Computed values

formula; space group; system; method; result; measured
orthorhombic tridymite (SiO2); C2221; -; HSE06@PBE; computed E_gap 7.34 eV; SiO2 (amorphous, fused silica): band gap = 9.0 eV (298 K)
Mg2AsI (11-20); R3m, rhombohedral; 11.2 Å thick; DFT (PBE); "average nearest-neighbour interatomic distance 2.610 Å; film thickness (nucleus to nucleus) 9.479 Å; minimum atomic pair distance r_min 2.472 Å"; -